Calculated properties

Task: estimate the PBE result for hexagonal close-packed Y ((0001) in-plane biaxial strain of +1.2%) (remark: without LO-TO splitting).
Answer: ω_max(Γ) 154 1/cm

Task: estimate the PBE result for ordered Ga0.5Al0.5Bi (P-4m2) (ε_[001] = +2%, uniaxial) (remark: without LO-TO splitting).
Answer: ω_max(Γ) 264 1/cm